At the r2SCAN+SOC level, the (010) surface of Zr3MoC2N2 (space group Cm) (8.0 Å thick) (remark: doubtful: it includes the strain energy of another functional's geometry) shows a surface energy of 2.74 J/m². At the hybrid DFT (HSE06) level, the (100) surface of IrPdZnSn (space group I-4m2) (8.3 Å thick) (remark: doubtful) shows a density of states within about 0.2 eV of the Fermi level of 0.344 states/eV per atom. At the DFT-PBEsol level, the (11-20) surface of Ta3NbC2N2 (space group P-6m2) (6.0 Å thick) shows a surface energy of 3.09 J/m². At the WC level, the (110) surface of PdNiSb (space group F-43m) (10.4 Å film) shows a density of states within about 0.2 eV of the Fermi level of 0.761 states/eV per atom.